Calculated properties

crystal & symmetry & theory & remark & result \\
\hline
Al6C3N2 & R-3m & PBE+D3(BJ) & doubtful: it includes the strain energy of another functional's geometry & energy of formation -0.53 eV/atom \\
Zn₂SrBaGe₂ & P6̄m2, #187 & GGA-PBE & - & bulk modulus 40 GPa \\
PbSnO2 & P4mm & rev-vdW-DF2 & - & mean electron mass 0.29 m_e \\
NiScO₃ & R3, #146 & revTPSS & doubtful: it includes the strain energy of another functional's geometry & energy of formation -2.03 eV/atom \\